Calculated properties

MnZnO2 (P-6m2), (11-20) surface, d_slab = 3.6 Å
functional: rigid-ion Morse (force field)
remark: not the ground state
surface energy: 0.98 J/m²

Ga3AlAs3Sb (P3m1), (11-20) surface, d_slab = 4.1 Å
functional: PBE+D4
remark: doubtful: it includes the strain energy of another functional's geometry
surface energy: 0.63 J/m²

gamma-SnF2 (P41212), (001) surface, 6.1 Å film
functional: DFT-LDA
surface energy: 0.50 J/m²

BSbO4 (I-4), (100) surface, d_slab = 12.0 Å
functional: GGA-PBEsol
surface energy: 1.13 J/m²

Pb2SSe (R-3m), (11-20) surface, d_slab = 4.2 Å
functional: GGA-PBE
remark: doubtful: it includes the strain energy of another functional's geometry
surface energy: 0.16 J/m²

zinc-blende GaN (F-43m), (110) surface, 9.5 Å film
functional: MACE-MPA-0 (machine-learned potential)
surface energy: 1.54 J/m²

HgTe (F-43m), (110) surface, d_slab = 6.9 Å
functional: PET-OMat-S (machine-learned potential)
surface energy: 0.12 J/m²

TaWMo (I4mm), (110) surface, d_slab = 6.7 Å
functional: MACE-MPA-0 (machine-learned potential)
surface energy: 2.97 J/m²